Formula	Case	Method	²⁷Al C_Q [MHz]	Atomic spin population (Voronoi partitioning) [electrons]
alpha-Al2O3	vacancy–H complex (V_Al–H_i), charge -1, spin 1/2, about C1 symmetry, nucleus: Al with 6 O at 1.82 to 1.98 Å, 1.93 Å from the atom with the most spin	r²SCAN on HSE06 geometries	3.12	-0.005